- hydroxylated m-HfO2(001) at a bridging OH coverage of 7.6 nm⁻², surface O atom (bonded to H and 2 Hf, and to Zr of the adsorbate; level with the adsorbate-free surface's top heavy atom) beside the adsorbed product of the step O-H* + ZrCp(NMe2)3 → O-Zr(C5H5)(NMe2)2* + HNMe2, coverage 0.95 per nm²: HSE06 ΔSCF on r2SCAN+rVV10 geometries (remark: its lab check passed, but had no case like this; the product may have lower forms) core-level O 1s binding energy (from the vacuum level of the adsorbate-free surface, calibrated to one measured line) 537.27 eV, core-level O 1s binding-energy shift (relative to the substrate's own line) 1.96 eV
- α-cristobalite SiO2(101) with 4.9 single silanols per nm², O atom (in C2H7NOSb; bonded to H and Sb; accepting an H bond from O) of the adsorbed product of the step O-Sb(NMe2)2* + H2O → O-Sb(NMe2)(OH)* + HNMe2 (earlier: Sb(NMe2)3 binds at O-H and loses NMe2 as HNMe2), coverage 0.61 per nm²: PBEsol ΔSCF on r2SCAN+rVV10 geometries (remark: its lab check passed, but had no case like this; the product may have lower forms; less sure, as electrons probably drifted into a level that the hole pulls down) core-level O 1s binding energy (from the vacuum level of the adsorbate-free surface, calibrated to one measured line) 538.21 eV, core-level O 1s binding-energy shift (relative to the substrate's own line) 0.26 eV